Calculated properties

- ordered BeSn0.5Si0.5Sb1.5As0.5 (P1): DFT-r2SCAN mean distance from Sb to its 4 nearest neighbours 2.583 Å